crystal, space group, system, theory, remark, work function [eV]
Au₈Sn(001) surface, I4/mmm, slab thickness = 8.2 Å, r2SCAN+SOC, -, 4.97
GdCoSi₃(100) surface, I4mm, slab thickness = 4.0 Å, HSE06, -, 4.27
WPt₄(110) surface, I4/m, slab thickness = 13.2 Å, MGGAC, -, 4.93
YPt₂In(100) surface, P2₁/m, slab thickness = 10.5 Å, r2SCAN, -, 3.57
TiRhCoZn(110) surface, F4̄3m, slab thickness = 4.2 Å, PBEsol, -, 4.56
TaW₄Mo₄(100) surface, I4/mmm, slab thickness = 18.9 Å, HSE06, -, 4.13
V2Pt, I4/mmm, "(101) surface, 12.9 Å film", AM05, -, 4.05
Fe₅Pt₄Pd(110) surface, P2/m, slab thickness = 6.9 Å, HSE12s, -, 4.50
FeRhNi₂(100) surface, I4/mmm, slab thickness = 8.9 Å, LDA, -, 5.08
Ba₂Pt₂Al(101̄1) surface, R3̄m, slab thickness = 15.0 Å, r2SCAN+D3(BJ), "doubtful: the cells may differ in a second way, such as a distortion that only some of them made, so their differences needn't come from the stated change", 2.85
Cu₂ZnAl₂(100) surface, Pmmn, slab thickness = 6.1 Å, HSE06, doubtful, 4.42
MnAuCuAl, F-43m, "(110) surface, 8.6 Å film", r2SCAN, doubtful, 4.58